Computed values

KNa$_{11}$Al$_4$F$_{24}$ (space group No. 1) by r2SCAN => electronic permittivity 1.85, lowest optical vibration at Γ 54 cm⁻¹, highest vibration at Γ, with the longitudinal shift 682 cm⁻¹, mean frequency of the polar vibrations 145 cm⁻¹
LiNbO3 (space group Pna21) by HSE06 => electronic permittivity 4.49, lowest optical vibration at Γ 74 cm⁻¹, highest vibration at Γ, with the longitudinal shift 925 cm⁻¹ [experimental value: LiNbO3 (R3c): electronic permittivity = 4.5 (single crystal, at 1060 nm, square of refractive index at 1.06 um)]
CaCuTiNbO6 (space group R3) by HSE06 => electronic permittivity 5.23, lowest optical vibration at Γ 73 cm⁻¹, highest vibration at Γ, with the longitudinal shift 880 cm⁻¹
NaScTi15O32 (space group Pmm2) by B3LYP => electronic permittivity 3.73, lowest optical vibration at Γ 58 cm⁻¹, highest vibration at Γ, with the longitudinal shift 892 cm⁻¹
Sc$_2$B$_4$O$_9$ (space group No. 5) by r2SCAN => electronic permittivity 2.99, lowest optical vibration at Γ -73 cm⁻¹, highest vibration at Γ, with the longitudinal shift 1541 cm⁻¹
TaMoO$_4$ (space group No. 109) by HSE06, on the structure from r2SCAN+U => electronic permittivity 5.66
B$_3$O$_2$F$_5$ (space group No. 4) by r2SCAN => electronic permittivity 1.89, lowest optical vibration at Γ 25 cm⁻¹, highest vibration at Γ, with the longitudinal shift 1495 cm⁻¹
Rb$_4$Hf$_4$Ge$_3$O$_{16}$ (space group No. 32) by r2SCANh => electronic permittivity 2.50, lowest optical vibration at Γ 20 cm⁻¹, highest vibration at Γ, with the longitudinal shift 859 cm⁻¹
NdTiSbO$_6$ (space group No. 149) by r2SCANh => electronic permittivity 4.03, lowest optical vibration at Γ 114 cm⁻¹, highest vibration at Γ, with the longitudinal shift 739 cm⁻¹
Sr4As2O (space group I4/mmm) by r2SCANh => electronic permittivity 6.39, lowest optical vibration at Γ 54 cm⁻¹, highest vibration at Γ, with the longitudinal shift 400 cm⁻¹
Sr4Hf3Si(BO3)8 (space group R-3) by r2SCAN => electronic permittivity 3.09, lowest optical vibration at Γ 31 cm⁻¹, highest vibration at Γ, with the longitudinal shift 1420 cm⁻¹
In2TiO5 (space group Pnma) by r2SCANh => electronic permittivity 4.66, lowest optical vibration at Γ 72 cm⁻¹, highest vibration at Γ, with the longitudinal shift 863 cm⁻¹